Calculated properties

Formula & Symmetry & System & Method & Remark & Result \\
\hline
surface reaction Mo(N(CH$_3$)$_2$)_ads → Mo_ads + N(CH$_3$)$_2$_ads on Mo(111) & - & - & rev-vdW-DF2 & - & Mo-N distance in the transition state (breaking bond) 2.68 Å; magnitude of the transition state's imaginary frequency (rigid slab) 217 cm-1; net Bader charge on the adsorbate in the transition state -0.61 e; zero-point correction to the forward barrier -0.06 eV \\
clean silicon (001) surface with a 2×1 reconstruction & - & reaction SbCl3(g) → SbCl2* + Cl* (dissociative adsorption; the two halves go to the two atoms of one dimer) at whichever two nearby dimer atoms give the lowest path (bare Si and bare Si), 2.36 nm² slab cell & RPBE//r2SCAN+rVV10 & not checked against measurements & adsorption energy before reaction (negative if bound) 0.03 eV; reaction energy (from the separated reactants to the product) -1.94 eV \\
InF$_3$(01$\bar{1}$2) surface & - & reaction In(CO)2* + 3 F* → In vacancy + InF3(CO)2(g) at a top In atom (originally bonded to 6 F), lateral cell area of 1.17 nm² & rev-vdW-DF2//r2SCAN+rVV10 & not checked against measurements; a state may be metastable & desorption energy of the etch product 2.77 eV \\
aqueous half-reaction [SnF2(OH)2(H2O)2] + 2 H⁺ + 2 e⁻ ⇌ [SnF2(H2O)] + 3 H2O & - & - & ωB97M-V/SMD//B3LYP-D4 with no outer waters & this method missed its lab check; the method's mean absolute error on like measurements is 0.49 V & standard reduction potential vs SHE 0.39 V \\
bare Ru(0001) & - & reaction Ru(EtCp)2 → C14H17Ru* + H* (by C-H scission; Ru(EtCp)2 = bis(ethylcyclopentadienyl)ruthenium) at a full inhibitor layer of thiophene (bound by thiophene → C4H4S*; 2.5 per nm²), less one molecule per cell,, 1.57 nm² cell, gas at 10 Pa & transition-state theory on rev-vdW-DF2//r2SCAN+rVV10 & not checked against measurements; an unconfirmed saddle; assumes that the H is carried off; with estimated vibrations & log10 of the net rate per site in s⁻¹, ignoring competing reactions (150 °C) 3.5; log10 of the net rate per site in s⁻¹, ignoring competing reactions (250 °C) 2.5; log10 of the net rate per site in s⁻¹, ignoring competing reactions (350 °C) 1.9 \\
gaseous MoCpH(CO)2⁺ & - & doublet, cation of: dicarbonyl(cyclopentadienyl)hydridomolybdenum & PBE0-D3(BJ)//ωB97X-D3(BJ) & - & electronic energy of the quartet relative to the doublet 0.41 eV \\
an isolated pair of neutral Kr and La atoms & - & lowest electronic state found, relative to the separate atoms & scalar-relativistic MP2 & not checked against measurements & interaction energy (1 Å apart) 259.6 eV; interaction energy (1.1 Å apart) 180.4 eV; interaction energy (1.2 Å apart) 127.3 eV; interaction energy (1.3 Å apart) 89.74 eV; interaction energy (1.4 Å apart) 63.50 eV; interaction energy (1.5 Å apart) 45.20 eV \\
amorphous Al$_2$O$_3$ surface with OH at an areal density of 7.2 nm⁻² & - & P atom (bonded to 3 H, and to Al of the surface) of intact adsorbed PH3, adsorbate coverage of 0.90 per nm² & r2SCAN on r2SCAN+rVV10 geometries & one small patch, and a learned potential made the glass; the surface is metastable, as it has a lower form & Bader charge of P (ground state) 1.42 e; Bader charge of P (with the core hole, counting its charge) 0.29 e; adsorbate's gain of Bader electrons with the core hole (which overstates the charge transfer) 0.14 \\
fluorite PtAl2(110) roughened by a half-monolayer strip of its own atoms between two straight steps & - & neighbouring steps ca. 11.8 Å apart, surface area 99 Å² per cell & LAK + Boltzmann transport & the same calculation in r2SCAN missed its lab check on pure metals & diffuseness 1 - p of electron scattering (share of drift momentum lost, 0 if specular) 0.612; added resistivity times thickness per surface of a thick film (averaged over current directions) 8.92 μΩ cm nm; added resistivity times thickness per surface of a thick film (current along [1-10], parallel to the steps) 6.09 μΩ cm nm; added resistivity times thickness per surface of a thick film (current along [001], across the steps) 11.73 μΩ cm nm \\
amorphous 4:2:3 indium-gallium-zinc oxide & - & O atom (bonded to 2 In and 1 Ga; 2.69 Å from the defect) at an O vacancy holding two H (charge 0; as two H on metals; the missing O was bonded to 3 In; nearest metals In at 1.9 Å, In at 2.2 Å, In at 2.3 Å, Zn at 2.9 Å and Zn at 3.2 Å) & r2SCAN & such values missed their lab check; a learned potential made the glass & quadrupole coupling C_Q of ¹⁷O 5.07 MHz; field-gradient asymmetry η 0.51 \\
NiSi(010) (clean surface, Pnma indexing, b = shortest axis) & - & C atom (bonded to H, N and 2 C; one of 2 alike) of intact adsorbed SiH3(NiPr2), adsorbate coverage of 0.89 per nm² & RPBE ΔSCF on r2SCAN+rVV10 geometries & its lab check passed, but had no case like this; the thin slab distorts; the surface is metastable, as it has a lower form & core-level C 1s binding energy (from the Fermi level, calibrated to one measured line) 286.19 eV \\
bare W(110) versus amorphous Si3N4 with 4.3 NH2 and 4.3 NH per nm² & - & initial uptake of Hf(NO3)4 after the inhibitor bis(dimethylamino)dimethylsilane (100 Pa; a layer with a one-molecule gap in each cell wherever it stays), precursor at 10 Pa & transition-state theory on optB88-vdW//r2SCAN+rVV10 (no better than guessing on published processes) & r2SCAN+rVV10 missed its lab check on sticking probabilities; first steps on ideal surfaces, not a film's selectivity; one patch of a glass that a learned potential made; the slab has a lower form; this approach missed its lab check on selectivity; uptake on Si3N4 may be too high; uptake on W(110) may be too high & log10 of the uptake rate on W(110) over that on Si3N4 (150 °C) 0.0; log10 of the uptake rate on W(110) over that on Si3N4 (250 °C) 0.5; log10 of the uptake rate on W(110) over that on Si3N4 (350 °C) 1.4 \\
electron-impact cracking of FeOCl gas to FeO⁺ + Cl + 2e⁻ & - & - & CCSD(T)//ωB97X-D3(BJ) & not checked against measurements; some of this molecule's thresholds have a large triples correction; a ground state's spin is unsure & thermochemical threshold energy at 0 K 12.65 eV \\
isolated neutral O–Hg diatomic system & - & lowest potential curve found, separated-atom asymptote set to zero & scalar-relativistic ωB97M-V & not checked against measurements & interaction energy (1.8 Å apart) 0.072 eV; interaction energy (2 Å apart) -0.311 eV \\
beta-silicon nitride & - & substitutional titanium impurity at the silicon site (TiSi), charge -1, spin 1/2, about Cs symmetry, nucleus: Ti with 4 N at 1.93 to 1.99 Å, part of the defect and with the most spin & r2SCAN on HSE06 geometries & transition-metal guests' couplings missed their lab check; much of the isotropic part may be the PAW potential's error; the orbital term is left out, and may be large; in a test radical the isotropic part was over 25% off the all-electron value & isotropic ⁴⁷Ti hyperfine coupling a 19.3 MHz \\
amorphous indium gallium oxide with an atomic In:Ga ratio of 1:2 & - & O atom (bonded to 3 In; to 3 In and 1 Ga without the defect; 2.98 Å from the defect) at an O vacancy holding two H (charge +2; as one H on metal and a hydroxyl; the missing O was bonded to 1 In and 2 Ga; nearest metals Ga at 1.8 Å, In at 2.1 Å, Ga at 2.2 Å, In at 3.3 Å and Ga at 3.6 Å) & HSE06 on r2SCAN geometries & such values missed their lab check; a learned potential made the glass; the structure isn't a minimum in HSE06 & quadrupole coupling C_Q of ¹⁷O -2.55 MHz \\
amorphous indium gallium oxide with an atomic In:Ga ratio of 3:1 & - & O atom (bonded to 4 In; 2.29 Å from the defect) at an O vacancy (charge +2; the missing O was bonded to 4 In and 1 Ga; nearest metals Ga at 2.2 Å, In at 2.2 Å, In at 2.4 Å, In at 2.5 Å and In at 2.6 Å) & LAK on r2SCAN geometries & such values missed their lab check; a learned potential made the glass; includes a lasting rearrangement of the glass & quadrupole coupling C_Q of ¹⁷O 0.52 MHz \\
Cu (fcc) sigma-3 (112)[1$\bar{1}$0] symmetric tilt grain boundary containing In & - & substitutional at a Cu site 2.5 Å from the GB plane, one solute per 0.63 nm² & r2SCAN & this method missed its lab check & segregation energy from a substitutional site in bulk Cu (negative if bound) -0.12 eV \\
a shorted capacitor of tetragonal (P4mm) PbTiO3 (001) between Rh(001) electrodes & - & 17 cation planes thick, ending in PbO, fcc Rh strained to fit the film, abrupt single-domain model, at the interface that the polarization points toward & r2SCAN+rVV10 & not checked against measurements & distance from the film's outermost cations to the electrode's first plane 2.61 Å; buckling of the electrode's first plane 0.08 Å; Bader charge of the nearer half of the electrode -1.45 e/nm²; mean Bader charge of the film's outermost O -1.16 e; greatest height of the film's O beyond its outermost cations -0.47 Å \\
PdGa & P213 & r2SCAN structure & HSE06 + Boltzmann transport with a constant mean free path & not checked against measurements & transverse orbital magnetoresistance Δρ/ρ (averaged over three axes, with field times mean free path at 100 T nm) 1.7 %; transverse orbital magnetoresistance Δρ/ρ (averaged over three axes, with field times mean free path at 1000 T nm) 64 %; longitudinal orbital magnetoresistance Δρ/ρ (averaged over three axes, with field times mean free path at 100 T nm) 0.71 %; longitudinal orbital magnetoresistance Δρ/ρ (averaged over three axes, with field times mean free path at 1000 T nm) 16 % \\
reaction Mo(N(CH3)2)2* → Mo(CH3NCH2)(N(CH3)2)* + H* on hexagonal MoSi2(10-11) & - & - & non-spin-polarized r2SCAN+rVV10//rev-vdW-DF2 & the same calculation in rev-vdW-DF2 missed its lab check; these minima needn't be the lowest & forward barrier from the local minimum just before the transition state 0.488 eV; reverse barrier from the local minimum just after the transition state 0.402 eV \\
tetragonal PdO & P42/mmc & - & rev-vdW-DF2 & not checked against measurements; counts from a falsely ferromagnetic state of an element & harmonic enthalpy of formation at 298 K (from solid Pd and O2 gas at 1 bar) -0.544 eV/atom \\
amorphous 3:2:1 indium-gallium-zinc oxide & - & O atom (bonded to 1 In, 2 Ga and 1 Zn; to 2 Ga and 1 Zn without the defect; 3.49 Å from the defect) at an O vacancy (charge +2; the missing O was bonded to 2 In, 1 Ga and 1 Zn; nearest metals Zn at 2.5 Å, In at 2.8 Å, Ga at 2.8 Å, In at 3.3 Å and In at 3.5 Å) & LAK on r2SCAN geometries & such values missed their lab check; a learned potential made the glass; includes a lasting rearrangement of the glass & quadrupole coupling C_Q of ¹⁷O 1.27 MHz \\
Si(100)-(2×1), with one H on each dimer atom versus amorphous SiO2 with 4.1 OH per nm² & - & initial uptake of dicarbonyl(cyclopentadienyl)(ethyl)ruthenium with no inhibitor, precursor at 10 Pa & transition-state theory on ωB97M-V//r2SCAN+rVV10 (no better than guessing on published processes) & r2SCAN+rVV10 missed its lab check on sticking probabilities; first steps on ideal surfaces, not a film's selectivity; one patch of a glass that a learned potential made; the slab has a lower form; this approach missed its lab check on selectivity; uptake on SiO2 is rough & log10 of the uptake rate on H-terminated Si over that on SiO2 (150 °C) -17.8; log10 of the uptake rate on H-terminated Si over that on SiO2 (250 °C) -14.2; log10 of the uptake rate on H-terminated Si over that on SiO2 (350 °C) -11.8 \\
gas-phase reaction TiH4 + H2O → TiH3(OH) + H2 & - & - & PBE0-D3(BJ) & - & magnitude of the transition state's imaginary frequency 1011 cm-1; O-H distance in the transition state (breaking bond) 1.149 Å; Ti-H distance in the transition state (breaking bond) 1.830 Å; H-H distance in the transition state (forming bond) 1.142 Å; Ti-O distance in the transition state (forming bond) 2.002 Å \\
RuZrAs & No. 189 & after r2SCAN structural relaxation & r2SCAN + Boltzmann transport with a constant mean free path & not checked against measurements & transverse orbital magnetoresistance Δρ/ρ (averaged over three axes, with field times mean free path at 100 T nm) 2.7 %; transverse orbital magnetoresistance Δρ/ρ (averaged over three axes, with field times mean free path at 1000 T nm) 59 %; longitudinal orbital magnetoresistance Δρ/ρ (averaged over three axes, with field times mean free path at 100 T nm) 1.4 %; longitudinal orbital magnetoresistance Δρ/ρ (averaged over three axes, with field times mean free path at 1000 T nm) 29 % \\
MoO(H$_2$O)N* dissociation to MoON* + H$_2$O* on β-Mo$_2$N(001) (Mo/N termination) & - & - & rev-vdW-DF2 & this method puts whole depositions too far uphill & reaction energy (each species adsorbed separately) 0.20 eV \\
La,Al-codoped polar orthorhombic (Pca2_1) Hf$_{0.5}$Zr$_{0.5}$O$_2$ with La on 3.12% and Al on 3.12% of the cation sites and compensating vacancies on 1.56% of the O sites & - & stress-free, one Hf$_{15}$Zr$_{15}$LaAlO$_{63}$ SQS, homogeneous ferroelectric reversal along the tetragonal-mediated path & LDA & not checked against measurements; the tetragonal structure is distorted & switching barrier 44.5 meV per formula unit; energy of the reversed state relative to the start, with the dopants left in place 24.4 meV per formula unit; spontaneous polarization (half the charge switched along c) 50.4 μC/cm² \\
amorphous SiO$_2$ slab terminated with OH at an areal density of 4.1 nm⁻² & - & etch step (*O)3SiCl + Cl2(g) → (*O)2SiCl2 + *OCl (Cl2 breaking the Si-O back bond), at the Si atom initially coordinated to three O at 1.61, 1.63 and 1.64 Å and one Cl at 2.01 Å, breaking the 1.64 Å bond, 1.45 nm² supercell & HSE06-D3(BJ)//r2SCAN+rVV10 with a CCSD(T) cluster correction & r2SCAN+rVV10 missed its lab check on barriers; a lower path may exist; one patch of a glass that a learned potential made; one site of one small amorphous model; the surface is metastable, as it has a lower form & activation barrier (from the adsorbed state) 3.56 eV; transition-state energy (relative to the separated reactants) 3.07 eV; reverse barrier 2.66 eV; overall barrier (largest rise from any state to a later one) 3.56 eV \\
gas-phase dissociation BEt3 → BEt2 + C2H5 & - & - & ωB97M-V//ωB97X-D3(BJ) & not checked against measurements & bond dissociation energy at 0 K 4.32 eV \\
initially bare Al(100), after adsorbing 18.9 F per nm² & - & 1.27 nm² cell & r2SCAN+rVV10 & a rebuilt layer, which a real surface needn't reach; this method missed its lab check on level shifts & work function 4.75 eV; change in work function from the unmodified surface 0.33 eV \\
hydrogen-terminated Si(001)-2×1 surface & - & reaction BCl3(g) + H* → BCl2* + HCl(g) (exchange with a surface group; the two bonds swap partners) at a surface Ge atom next to Si, 2.36 nm² slab cell & rev-vdW-DF2//r2SCAN+rVV10 & not checked against measurements & adsorption energy before reaction (negative if bound) -0.25 eV; reaction energy (from the separated reactants to the separated products) 0.48 eV; reaction energy (from the separated reactants to the adsorbed products, before desorption) 0.32 eV; desorption energy of the gaseous product 0.16 eV \\